DFT-r2SCAN gives Ba on Hf's site in monoclinic HfO2 [P21/c] (charge -2) (remark: such values missed their lab check, which had only other elements; the frozen core may make Hf's shifts 10 to 20% too large) a Hf 4f binding energy shift relative to defect-free bulk in the initial-state approximation (single atom 3.4 Å from the defect centre) of -0.60 eV, an initial-state Hf 4f ΔBE referenced to the defect-free host (1 atom, distance to defect center 3.5 Å, algebraic minimum over 2 nonequivalent sites at that distance) of -0.51 eV, a Hf 4f BE shift vs. defect-free bulk in the initial-state approximation (single atom 3.5 Å from the defect centre, higher-valued of 2 environments at this distance) of -0.34 eV, an initial-state Hf 4f core-level binding energy shift relative to pristine bulk for an atom 3.6 Å from the defect center (3rd highest value among 3 inequivalent site types at that distance) of -0.50 eV, a Hf 4f binding-energy shift from the defect-free crystal in the initial-state approximation (average of 2 atoms 3.6 Å from the defect center, 2nd highest shift of 3 distinct groups at that distance) of -0.41 eV and an initial-state Hf 4f BE shift vs. pristine bulk (one atom at 3.6 Å from the defect center, highest-valued of 3 distinct environments there) of -0.35 eV. DFT-r2SCAN predicts that the H-Al pair (Hᵢ–Al_Hf) in monoclinic hafnium zirconate [Pc, No. 7] (0 charge state, polar o-phase, Hf and Zr ordered on alternate (001) planes) (remark: such values missed their lab check, which had only other elements) has a Hf 4f binding energy shift relative to defect-free bulk in the initial-state approximation (single atom 3.2 Å from the defect centre) of 0.17 eV, a Zr 3d binding energy shift relative to defect-free bulk in the initial-state approximation (single atom 3.3 Å from the defect centre) of 0.13 eV, a Hf 4f binding energy shift relative to defect-free bulk in the initial-state approximation (single atom 3.4 Å from the defect centre) of -0.21 eV, a Zr 3d binding energy shift relative to defect-free bulk in the initial-state approximation (single atom 3.4 Å from the defect centre) of -0.23 eV and a Zr 3d binding energy shift relative to defect-free bulk in the initial-state approximation (single atom 4.1 Å from the defect centre) of -0.08 eV.